Calculated properties

- Ge₂SnS₂Se in P3m1: r²SCAN (remark: doubtful: it relaxed to a cell whose proportions differ from the given one's by over 8%) bulk modulus B 26 GPa
- MgCdSn₂P₄ in I4̄: PBEsol bulk modulus B 63 GPa